An O atom (bonded to 1 Ga and 3 Zn; 3.89 Å from the defect) at an O vacancy holding two H (charge +2; as one H on metal and a hydroxyl; the missing O was bonded to 2 In and 2 Ga; nearest metals Ga at 1.8 Å, In at 2.0 Å, Ga at 2.4 Å, In at 2.6 Å and In at 3.7 Å) in amorphous InGaZnO4 (cooled at 270 K/ps) was studied in r2SCAN (remark: not checked against measurements; a learned potential made the glass; without the cell's charged background, about 0.2 eV higher per unit of positive charge; with the core hole its sign may differ), where its initial-state O 1s core-level binding energy shift relative to the O average in the defect-free film equals 0.49 eV and its change in the atom's initial-state O 1s binding energy on introducing the defect equals 0.12 eV.